DFT results

| Formula | Space group | Case | Theory | Remark | Result | lab value |
|---|---|---|---|---|---|---|
| Ti35VBeGe35 | P1 | - | r2SCAN | the magnetic order is undecided | magnetic moment per atom 0.00 μB/atom | - |
| Mg2MnN2 | Ibca | - | HSE06 | - | computed energy gap 2.05 eV | - |
| GeSi7 | P-43m | - | HSE06 | - | E_form 0.01 eV atom⁻¹ | - |
| Ba5Ta2O10 | C2 | - | r2SCAN | - | bulk elastic modulus 89 GPa | - |
| WMoTeSe3 | Cm | (001) surface | r2SCAN | - | specific surface energy 0.04 J/m2 | - |
| HfHgAl | No. 10 | (001) surface plane | r2SCAN | - | specific surface energy 0.38 J/m2 | - |
| GdTa3O9 | No. 11 | - | HSE06 | - | computed minimum direct energy gap 5.05 eV; computed electronic band gap Eg with SOC included 4.84 eV | - |
| LaMoN3 | No. 15 | - | r2SCAN | - | V/N 16.3 A^3/atom | - |
| SrCa2(O2)3 | No. 15 | - | r2SCAN | - | bulk elastic modulus 89 GPa | - |
| cubic boron phosphide | - | - | G0W0 with the Wannier-Mott model (from r2SCAN) | estimated for the indirect exciton, with the direct one at 4.49 eV, and with the binding by the Wannier-Mott model | computed Eg^opt (G0W0+BSE) 2.12 eV | band gap = 2.1 eV (zincblende, 300 K) |
| Ru5Pd2 | No. 166 | (0001) surface plane | r2SCAN | on (0001), next to Pd | H2 dissociation barrier starting from the gas-phase molecule at the r2SCAN level 0.08 eV; DFT-r2SCAN transition-state energy for bond cleavage in H2 0.08 eV; energy of dissociatively adsorbed H2 with adjacent fragments, using the r²SCAN functional -0.61 eV | - |
| TaHS2 | No. 156 | - | r2SCAN+rVV10 | - | magnetic moment per atom 0.00 μB/atom | - |
| silver bismuthate (AgBiO3) | No. 34 | - | HSE06 | - | computed minimum direct energy gap 0.61 eV | - |
| Ir6BeZnGa4 | No. 99 | (110) surface plane | PBEsol | - | specific surface energy 1.90 J/m2 | - |
| Bi16NiPtTi14O56 | C2 | - | r2SCAN | - | ρ 7.54 g/cc; formation energy with respect to competing phases 28 meV/atom; energy of cohesion 5.32 eV atom⁻¹ | - |
| Cs6Pb5GaBr18 | No. 2 | - | a fit to the RPA's screening (on r2SCAN's bands) | - | reciprocal screening length 1.10 Å⁻¹ | - |
| indium(I) tetrafluoroborate (InBF4) | No. 62 | - | a fit to the RPA's screening (on r2SCAN's bands) | - | reciprocal screening length 1.28 Å⁻¹ | - |
| La3Zn3As3N2 | No. 11 | - | r2SCAN+rVV10 | - | ρ 6.33 g/cc; formation energy with respect to competing phases 20 meV/atom; energy of cohesion 4.39 eV atom⁻¹ | - |
| PdCu3Zn2 | No. 12 | - | r2SCAN | - | rigidity modulus 44 GPa; Young's modulus 121 GPa | - |
| NiTi11O24 | No. 47 | - | r2SCAN | - | E_form -3.09 eV atom⁻¹ | - |
| Mg2Ti3Pd17Au6 | No. 123 | - | r2SCAN | - | formation energy with respect to competing phases 1 meV/atom; energy of cohesion 4.33 eV atom⁻¹; total density of states (TDOS) at EF 0.28 per eV per atom | - |
| B2 ScRu | No. 221 | (210) surface plane | r2SCAN | - | WF 3.72 eV | - |
| LiWO3 | No. 2 | - | r2SCAN | - | magnetic moment per atom 0.00 μB/atom | - |
| ReAlGe | No. 107 | (110) surface plane | r2SCAN | - | WF 4.36 eV | - |
| V46PbBi | No. 123 | - | PBEsol | - | bulk elastic modulus 190 GPa | - |
| CoAsTe | P213 | - | r2SCAN+rVV10 | - | rigidity modulus 96 GPa; Young's modulus 227 GPa | - |
| Na4UO5 | No. 87 | - | r2SCAN | - | V/N 13.0 A^3/atom | - |
| K2Ag8MnAl5F28 | No. 83 | - | HSE06 | - | computed energy gap 3.10 eV | - |
| CuTa8Mo7O32 | Fmmm | - | r2SCAN+U | - | V/N 11.9 A^3/atom | - |
| β-molybdenum digermanide | No. 139 | - | r2SCAN+rVV10 | - | bulk elastic modulus 183 GPa | - |
| La2MgGeO6 | No. 148 | neutral missing oxygen atom, O-rich | r2SCAN | - | defect formation enthalpy ΔHf 5.64 eV | - |
| LuOs2SiC | No. 63 | - | r2SCAN | - | bulk elastic modulus 228 GPa | - |